DFT results

zinc-blende SiC (3C, F-43m) with 6.25% Bi substitution on the C sublattice (3.0×10²¹ dopants/cm³), periodic dopants in charge state q = 0, undoped lattice parameters from r2SCAN, w/o SOC / LAK on r2SCAN geometries (remark: not checked against measurements) / dopant scattering strength for electrons 0.00 eV from the band edge at scattering vector 1.44 Å⁻¹, as rms matrix element times cell volume: 190 eV Å³
[Al(H2NSO3)(H2O)5]²⁺ in aqueous solution, octahedral, singlet, ligand bound by 1 sulfuryl O; ligand, in any protonation state: sulfamate / B3LYP-D4/C-PCM with no outer waters / highest harmonic vibrational frequency: 3808 cm⁻¹
CsCl-type ScAl(110) surface with a 0.5 ML homoepitaxial adlayer of randomly occupied lattice sites, ensemble average over 2 supercells, each 128 Å² in surface area / PBEsol + Boltzmann transport (remark: the same calculation in r2SCAN missed its lab check on pure metals; the bare face reconstructs in this cell) / diffuse scattering fraction 1 - p (0 for specular scattering): 0.566 / Δρ·d per surface, thick-film limit, averaged over current directions: 21.50 μΩ cm nm / excess resistivity × film thickness per surface, thick-film limit, for current flow along [001]: 23.20 μΩ cm nm / excess resistivity × film thickness per surface, thick-film limit, for current flow along [1-10]: 19.91 μΩ cm nm
one Ag atom on free-standing single-layer h-BN with one missing B atom, under 2% biaxial tensile strain / r2SCAN+rVV10 (remark: not checked against measurements; assumes that the spin changes freely; leaving the opening costs more) / energy barrier for passing through the monolayer from the landing site: 1.21 eV
Si2 W1 (No. 139), vacancy-assisted Ti migration, substituting for W, as a complex with a vacant W site / PBEsol on r2SCAN geometries (remark: not checked against measurements; may not be converged with the cell's size) / solute–vacancy binding energy (positive = attractive): 0.03 eV
amorphous Ga-Zn mixed oxide with a molar Ga-to-Zn ratio of 5:1, O atom (neighbours Ga at 1.90 Å (which has 6 O), Ga at 1.93 Å (5 O), Ga at 2.10 Å (6 O), Zn at 2.13 Å (4 O); 2.58 Å from the defect) at interstitial H (charge 0; as H on metal; nearest metals Zn at 1.8 Å, Zn at 2.3 Å, Ga at 2.5 Å, Ga at 2.9 Å and Ga at 3.1 Å) / r2SCAN (remark: a learned potential made the glass; this form is never the stable one in HSE06) / one-third of the trace of the ¹⁷O hyperfine tensor: -17.6 MHz / smallest-magnitude principal component of the oxygen-17 hyperfine interaction: -6.0 MHz / intermediate-magnitude principal value of the ¹⁷O hyperfine tensor: -6.2 MHz / ¹⁷O hyperfine tensor eigenvalue of greatest magnitude: -40.6 MHz
sublimation Al2(C3H7S)6(s) → Al2(C3H7S)6(g) (C3H7S has SMILES CC(C)[S-]), molecular crystal, space group P-1, 1 formula unit per primitive cell, an ordered model of a disordered crystal / r2SCAN-D4//rev-vdW-DF2 (remark: the same calculation in rev-vdW-DF2 missed its lab check on differences between like compounds) / static sublimation energy without vibrational contributions: 146.9 kJ/mol / approximate solid-to-gas enthalpy change at 298 K (static energy change − 2RT): 141.9 kJ/mol / ΔE_disp (D4 part of the static sublimation energy): 95.6 kJ/mol
Be2 Hf1 (No. 191) / r2SCAN (remark: the lattice has imaginary phonons at 295 K in one or more functionals) / a: 3.778 Å / lattice constant c: 3.170 Å [observed: a = 3.783, c = 3.163 Å (AlB2 type, X-ray diffraction)]
gaseous AlCl2(OSiH3), name: dichloro(siloxo)aluminium / ωB97M-V//ωB97X-D3(BJ) / O 2p AO contribution to the ionized MO (vertical ionization): 37 % / H 1s AO contribution to the ionized MO (vertical ionization): 28 % / Cl 3p AO contribution to the ionized MO (vertical ionization): 25 % / Si 3p AO contribution to the ionized MO (vertical ionization): 8 % / r_rms (ionized orbital, vertical ionization): 2.4 Å
amorphous InGaZnO4 of low density (5.24 g/cm³), O atom (bonded to 1 In, 1 Ga and 1 Zn at 1.81 to 2.13 Å), defect-free, quenched sample 2 / HSE06 on r2SCAN geometries (remark: such values missed their lab check; a learned potential made the glass) / ¹⁷O QCC (C_Q): 6.32 MHz
(111) surface of copper, initially bare, with 4.6 hydrogen atoms added per square nanometer, recoil ejection of H from the surface, single trajectory, topmost H bonded to 3 Cu atoms of the slab and given 2.782 eV of kinetic energy along the outward normal, 0.66 nm² supercell, T = 0 K / r2SCAN molecular dynamics / height gained by the hydrogen atom after 2.41 fs: 0.54 Å / height gained by the hydrogen atom after 5.31 fs: 1.06 Å / height gained by the hydrogen atom after 9.61 fs: 1.58 Å / height gained by the hydrogen atom after 15.12 fs: 2.01 Å
aqueous cleavage of the Si-O bond of SiF3-OSO2OH (a cluster model of SiO2 in sulfuric acid) by H3PO4, 3 additional explicit water molecules, 1 M etchant, associative mechanism / LC-ωPBE-D3(BJ)/SMD//B3LYP-D4 (remark: this method missed its lab check) / ΔG‡(25 °C, largest rise from reactants or any earlier minimum): 36.3 kJ/mol / per-bond log10 TST rate (rate in s⁻¹) for 1 M etchant at T = 25 °C: 6.4
free pair of neutral yttrium and bismuth atoms, energy: CM frame, scattering: classical, potential: repulsive part, state: lowest found / scalar-relativistic Hartree-Fock (remark: not checked against measurements) / momentum-transfer cross section at 100 eV: 6.09 Å² / momentum-transfer cross section at 300 eV: 3.76 Å² / momentum-transfer cross section at 1000 eV: 2.10 Å² / momentum-transfer cross section at 3000 eV: 1.15 Å²
Al1 As1, Ni_i, uncharged defects, concentration 1×10^20 cm^-3 / PBEsol (partly with r2SCAN force constants) + T-matrix and Boltzmann transport (remark: the same calculation in r2SCAN missed its lab check; rough, as an atom is too loosely held to be harmonic) / LTC at 300 K with the defect modelled as massless and altering only the interatomic force constants: 37.0 W/m-K
HfOsSi (P-62m), r2SCAN structure / PBEsol + Boltzmann transport with a constant mean free path (remark: the same calculation in r2SCAN missed its lab check; so anisotropic that a polycrystal's value can lie far from the mean) / apparent Hall density at T = 295 K based on the magnitude of the average RH: 1.17 ×10²² cm⁻³
CO⁺ + Fe(C2H4)(CO)2 + 2e⁻ fragmentation channel of gas-phase Fe(C2H4)(CO)3 under electron impact / B2GP-PLYP-D3(BJ)//ωB97X-D3(BJ) (remark: not checked against measurements; a ground state's spin is unsure; spin-contaminated) / thermochemical threshold at 0 K: 15.56 eV
β-Ga2O3 (No. 12), (v_O–v_Ga) defect complex, charge 0, spin 1/2, on the Ga site with 4 O at a mean 1.84 Å and the O site with 3 Ga at a mean 1.91 Å, about Cs symmetry, nucleus: O with 4 Ga at 1.89 to 2.14 Å, 2.71 Å from the atom with the most spin, mean of 2 alike / HSE06 / isotropic hyperfine parameter a for ¹⁷O: -5.27 MHz / ¹⁷O axial hyperfine parameter b with A∥ = a + 2b: -4.20 MHz / ¹⁷O quadrupolar coupling constant CQ: -2.15 MHz / EFG asymmetry parameter η: 0.56 / spin-up minus spin-down electron count in the atom's Voronoi cell: 0.021 electrons / spin-up minus spin-down s occupation in the atom's PAW sphere: 0.001 electrons
amorphous In-Zn oxide (In:Zn = 1:2), O atom (bonded to 2 In and 2 Zn; 3.67 Å from the defect) at interstitial H (charge +1; as a hydroxyl; nearest metals Zn at 2.3 Å, In at 2.6 Å, In at 2.8 Å, In at 2.9 Å and Zn at 3.2 Å) / r2SCAN (remark: not checked against measurements; a learned potential made the glass; without the cell's charged background, about 0.2 eV higher per unit of positive charge; with the core hole its sign may differ) / initial-state contribution to the O 1s binding energy shift from the average over O atoms in the defect-free film: 0.37 eV / initial-state O 1s core-level binding energy shift relative to the same atom in the defect-free structure: 0.03 eV
amorphous Si3N4 with 4.3 NH2 and 4.3 NH per nm², TaCl5 adsorbed, 1.16 nm² cell, gas at 10 Pa / transition-state theory on ωB97M-V//r2SCAN+rVV10 (remark: not checked against measurements; includes a surface proton's move; one patch of a glass that a learned potential made; the slab has a lower form) / log10 of the equilibrium fractional coverage by the intact molecule at 250 °C, ignoring reactions: 0.0
dissociation of adsorbed SiF3CH3 into adsorbed SiF2CH3 and an adsorbed F atom on Si-terminated MnP-type RhSi(011) (axes b < a < c) / rev-vdW-DF2 (remark: this method missed its lab check) / reaction barrier measured from the adsorbed reactant: 0.76 eV / saddle-point energy with respect to the gaseous reactant: 0.43 eV
the reaction Ir(CH2CHCH2)(CO)2* → Ir(CH2CHCH2)(CO)* + CO* on Ir(211) / harmonic transition-state theory on RPBE//rev-vdW-DF2 / decadic logarithm of the forward rate coefficient in s⁻¹ at 200 °C: 12.6 / decadic logarithm of the forward rate coefficient in s⁻¹ at 300 °C: 12.7 / decadic logarithm of the forward rate coefficient in s⁻¹ at 400 °C: 12.7 / log10 kb (s⁻¹ per site, unit coverages) at 300 °C: 4.2
gaseous SiH2(NMe3), name: dihydrido(trimethylamine)silicon / binary-encounter-Bethe (BEB) theory on Hartree-Fock orbitals with an ωB97M-V threshold (remark: not checked against measurements) / ⟨σ_ion v⟩ for Maxwellian electrons at kT_e = 2 eV: 1.4e-15 m³/s / ⟨σ_ion v⟩ for Maxwellian electrons at kT_e = 3 eV: 6.7e-15 m³/s / ⟨σ_ion v⟩ for Maxwellian electrons at kT_e = 5 eV: 3e-14 m³/s / ⟨σ_ion v⟩ for Maxwellian electrons at kT_e = 10 eV: 1.2e-13 m³/s
gas-phase dissociation InH(NMe2)2⁺ → In(NMe2)2 + H⁺ / ωB97M-V//ωB97X-D3(BJ) (remark: not checked against measurements) / ΔE of dissociation at 0 K: 9.33 eV
H-covered GaN(0001)-2×2 with N adatoms, reaction H* + H* → H2(g) (recombinative desorption) at an adatom and the nearest rest atom (N-H and Ga-H), 1.05 nm² cell / RPBE//r2SCAN+rVV10 (remark: not checked against measurements) / energy of reaction to the separated products: 2.55 eV / surface reaction energy excluding product desorption: 2.57 eV / desorption energy of the gas-phase product: -0.02 eV
Zn-doped rutile TiO2 with 1 Zn replacing Ti and 1 O vacancy per 16 formula units, lowest in energy of the arrangements tried, relaxed to σij = 0, Cm space group / HSE06 on r2SCAN+rVV10 geometries (remark: not checked against measurements) / theoretical bandgap energy: 3.56 eV
Si, (Zn_Si–Sb_Si) defect complex, charge 0, spin 1/2, about Cs symmetry, nucleus: Si with 4 Si at 2.35 to 2.36 Å, 3.79 Å from the atom with the most spin, mean of 2 alike, the lower in isotropic coupling's size of 2 such / r2SCAN on HSE06 geometries (remark: probably depends on the cell's size; the isotropic part lacks core polarization) / isotropic part of the ²⁹Si hyperfine tensor: -6.19 MHz / axial component b of the ²⁹Si hyperfine tensor (A∥ = a + 2b): -2.29 MHz
intermediate formed when MoO2Cl2 undergoes gas-phase ligand exchange with BH3 to yield MoH(O)2Cl and BH2Cl, singlet, whose only reacting bonds are the old Mo-Cl and the new Mo-H, off the path / PBE0-D3(BJ)//ωB97X-D3(BJ) (remark: not checked against measurements) / ΔH(298 K) relative to separated reactants: -81.8 kJ/mol
tetragonal LaPt2Ge2, r2SCAN-optimized geometry / LAK / specific Sharvin conductance, (001) plane: 0.241 ×10¹⁵ S/m² / specific Sharvin conductance, (100) plane: 0.643 ×10¹⁵ S/m² / specific Sharvin conductance, (110) plane: 0.640 ×10¹⁵ S/m² / specific Sharvin conductance, (101) plane: 0.598 ×10¹⁵ S/m² / specific Sharvin conductance, (111) plane: 0.614 ×10¹⁵ S/m²
reaction Mo(N(CH3)2)2* → Mo(CH3NCH2)(N(CH3)2)* + H* on Mo(110) / rev-vdW-DF2 (remark: this method missed its lab check) / reaction barrier measured from the adsorbed reactant: 0.82 eV
bare C54-TiSi2(001), reaction C4H7O* → C3H7* + CO* at a full inhibitor layer of butanal (bound by butanal → C4H7O* + H*; 3.8 per nm²), 1.57 nm² cell / rev-vdW-DF2//r2SCAN+rVV10 (remark: r2SCAN+rVV10 missed its lab check on layers' densities and losses; the slab has a lower form) / energy barrier to reaction: 1.47 eV
an SnS-type monolayer of SnS, at -4% biaxial strain, in a form with no polar shift, on the polar form's lattice / HSE06 on r2SCAN+rVV10 geometries (remark: not checked against measurements) / energy difference ΔE relative to the polar phase: 43.82 meV per 4-atom cell
methylated amorphous SiO2 (a model of SiOCH), with 2.8 Si-CH3 and 1.4 OH per nm², NH3 adsorbed on a full inhibitor layer of (dimethylamino)trimethylsilane (bound by SiMe3(NMe2) + H* → SiC3H9* + C2H7N; 0.7 per nm²), 1.45 nm² cell / HSE06-D3(BJ)//r2SCAN+rVV10 (remark: r2SCAN+rVV10 missed its lab check on layers' densities and losses; one patch of a glass that a learned potential made; the slab may have a lower form) / E_ads of the molecule (negative = bound): -0.37 eV